Calculated properties

Compound  Space group  Case  Method  Remark  Result
Li2TeBr6  R-3  -  rev-vdW-DF2  without LO-TO splitting  highest zone-center phonon frequency 264 cm⁻¹
Pt-Ag-Au-Ga compound Pt<sub>2</sub>AgAuGa<sub>4</sub>  Pm  biaxially strained by +2% in the (010) plane  r2SCAN  doubtful  energy relative to the unstrained cell 5.131 meV/atom
Pt<sub>6</sub>In<sub>2</sub>SnSb (platinum indium tin antimonide)  P-6m2  -  SevenNet-0 (machine-learned potential)  -  formation energy -0.38 eV per atom
Ru-Co-Pd-Ni compound Ru<sub>4</sub>Co<sub>2</sub>PdNi  Amm2  -  r2SCAN  -  density of states within about 0.2 eV of the Fermi level 0.986 states/eV per atom; spin polarisation near the Fermi level 8.61 %; shear modulus (Hill average) 112.8 GPa; Young's modulus (Hill average) 293.9 GPa; largest spin moment on one atom 1.851 μB; Poisson's ratio (Hill average) 0.303